First-principles data

Compound & Symmetry & System & Functional & Remark & Result & experiment \\
\hline
chalcostibite-type copper antimony diselenide & - & - & an optimally tuned hybrid with spin-orbit coupling & - & calculated electronic band gap 1.12 eV & optical gap 1.05 eV (orthorhombic, single crystal, solvothermally grown) \\
ErPaO4 & P4/mmm & - & DD-r2SCANH & 4f levels left out & DD-r²SCANH E$_{g}$(min. direct) − E$_{g}$(fundamental) 0.26 eV & - \\
GaTi$_{3}$C$_{2}$ MAX phase & - & - & r²SCAN & - & mean atomic volume 12.5 A^3/atom & - \\
Zn$_{3}$Na$_{2}$ & No. 166 & - & r²SCAN & - & bulk modulus B 27 GPa & - \\
SnCoZr & No. 189 & (11$\bar{2}$1) slab & r²SCAN & - & E$_{ad}$ (intact H$_{2}$O, r2SCAN) -0.92 eV & - \\
La2NiCoO6 & R-3 & - & HSE & - & calculated smallest direct gap 2.37 eV; D$_{calc}$ 7.20 g/cm³; formation energy with respect to competing phases 2 meV per atom & - \\
GaCoMn & No. 107 & (001) slab & r²SCAN & - & surface energy γ 1.53 J/m2 & - \\
RuNiYSi$_{2}$ & No. 119 & - & r²SCAN & - & bulk modulus B 156 GPa & - \\
Lu7Bi8AlO32(01-1) & C2 & - & r²SCAN & may be polar & surface energy γ 1.07 J/m2 & - \\
Co$_{3}$Fe & No. 221 & dilute Pt solute & r²SCAN & - & Pt solution enthalpy -0.41 eV; solution energy of Pt referenced to its chemical potential at saturation 0.05 eV; relaxation volume of the Pt solute 5.2 Å3 & - \\
tetragonal diplatinum silicide & - & (101) slab & r²SCAN & - & E$_{ad}$ (intact H$_{2}$S, r2SCAN) -0.66 eV & - \\
Ba$_{4}$Sb$_{2}$O$_{9}$ & No. 176 & - & r²SCAN & - & hydrogenic donor binding energy 42.4 meV; donor Bohr radius 11.5 Å; effective static dielectric constant seen by a point charge 15.0 & - \\
Zr$_{2}$Sc$_{3}$Sb$_{3}$ & No. 193 & - & r2SCAN+rVV10 & - & D$_{calc}$ 6.26 g/cm³; formation energy with respect to competing phases -5 meV per atom; crystal binding energy relative to isolated atoms 5.07 eV per atom; density of states at the Fermi energy 0.47 per eV per atom & - \\
wurtz-stannite CdLi$_{2}$GeS$_{4}$ & - & - & HSE06+D3 & - & total magnetic moment per atom 0.00 Bohr magnetons per atom & - \\
β1-ZnNi & No. 123 & (201) slab, spin-restricted & r²SCAN & - & surface energy γ 1.93 J/m2 & - \\
CdCu$_{7}$Sr$_{8}$F$_{32}$ & No. 71 & - & r2SCAN+U & - & heat of formation -3.11 eV per atom & - \\
La2Zr3Ge4 & Pnma & - & r²SCAN & - & D$_{calc}$ 6.84 g/cm³; formation energy with respect to competing phases 6 meV per atom; crystal binding energy relative to isolated atoms 5.43 eV per atom; density of states at the Fermi energy 0.54 per eV per atom & - \\
Na$_{2}$Ni(C$_{3}$H$_{2}$O$_{3}$N$_{3}$)$_{4}$·6H$_{2}$O & No. 2 & - & r2SCAN+rVV10 & - & heat of formation -0.85 eV per atom & - \\
Zn$_{2}$CaSi$_{2}$ & No. 12 & (11$\bar{2}$) slab & r2SCAN+rVV10 & - & surface energy γ 0.89 J/m2 & - \\
Cd$_{15}$SrO$_{16}$ & No. 229 & - & HSE & - & total magnetic moment per atom 0.00 Bohr magnetons per atom & - \\
GaZn$_{3}$Zr$_{2}$ & No. 166 & (11$\bar{2}$0) slab & r²SCAN & - & work function Φ 4.17 eV & - \\
Ti$_{3}$B$_{2}$ & No. 127 & - & r²SCAN & - & total magnetic moment per atom 0.00 Bohr magnetons per atom & - \\
TaBaRbS$_{4}$ & No. 62 & - & the study of doping limits (r2SCAN, against HSE06's band edges) & - & n-type doping limit below the conduction band minimum 0.90 eV; p-type pinning level E$_{pin}$ − E$_{VBM}$ 0.59 eV & - \\
TiCa$_{2}$O$_{4}$ & No. 139 & (211) slab & r2SCAN+rVV10 & - & surface energy γ 1.28 J/m2 & - \\
Zn$_{2}$BaO$_{3}$ & No. 63 & - & r²SCAN & - & heat of formation -2.01 eV per atom & - \\
cristobalite-like germanium(IV) selenide & No. 122 & - & r²SCAN & - & high-frequency dielectric constant ε$_{∞}$ (r2SCAN) 6.93 & - \\
Li3LaAs2 & P-3m1 & (0001) surface & r2SCAN+rVV10 & about 0.5 eV more on a face of like energy & depth of the conduction band minimum below the vacuum level in semilocal DFT 2.67 eV; semilocal ionization energy 3.30 eV & - \\
Zn$_{8}$Ge$_{8}$Sb$_{15}$S & No. 5 & - & HSEsol & - & D$_{calc}$ 5.61 g/cm³; formation energy with respect to competing phases 81 meV per atom & - \\
HfB & Cmcm & - & r²SCAN & - & mean atomic volume 12.9 A^3/atom & - \\
niobium(IV) telluride & No. 194 & spin-restricted & r2SCAN+D4 & - & heat of formation -0.53 eV per atom & - \\
PbAgBr$_{3}$ & No. 63 & (011) slab & r2SCAN+rVV10 & - & surface energy γ 0.32 J/m2 & - \\
TaAgK$_{2}$S$_{4}$ & No. 70 & - & r2SCAN+rVV10 & - & D$_{calc}$ 3.81 g/cm³; formation energy with respect to competing phases -4 meV per atom; crystal binding energy relative to isolated atoms 4.39 eV per atom & - \\